When initially bare Al(110), after adsorbing 4.4 O per nm² (0.90 nm² cell) is calculated with r2SCAN+rVV10 (remark: a rebuilt layer, which a real surface needn't reach; from a provisional projection), the ICOHP(O-Al), mean for added O bonded to 3 Al is -5.16 eV and the ICOBI-derived mean bond order of O–Al bonds formed by added O having 3 Al in the first coordination shell is 0.51.